[r²SCAN+SOC] tetragonal Lu₂IrCo [P4/mmm, no. 123], at a pressure of 10 GPa: density of states within about 0.2 eV of the Fermi level = 0.335 states/eV per atom, largest spin moment on one atom = 1.197 μB, largest orbital moment on one atom, in size = 0.033 μB
[GGA-PBEsol] hexagonal Y₃Pt₂Au₃ [P6̄2m, no. 189]: density of states within about 0.2 eV of the Fermi level = 0.641 states/eV per atom
[WC] monoclinic CrPtPdNi [P2/m, no. 10] (remark: not the ground state): density of states within about 0.2 eV of the Fermi level = 1.373 states/eV per atom, mean Fermi velocity = 2.670 10⁵ m/s, spin polarisation near the Fermi level = 39.86 %, largest spin moment on one atom = 2.846 μB
[GGA-PBEsol] trigonal InB₂P₂Sb [P3m1, no. 156]: density of states within about 0.2 eV of the Fermi level = 0.179 states/eV per atom, shear modulus (Hill average) = 46.60 GPa, Young's modulus (Hill average) = 119.3 GPa, elastic constant C11 = 135.6 GPa, elastic constant C12 = 56.52 GPa, elastic constant C13 = 54.43 GPa